Cr at the Σ9 symmetric tilt boundary with GB plane (221) and tilt axis [1-10] in bcc Mo (Γ = 1/0.89 atoms/nm²) was studied in r²SCAN (remark: not checked against measurements), where its free surface segregation energy E_seg (bulk Mo substitutional reference, most stable site on either fracture surface, exothermic negative) equals -0.78 eV.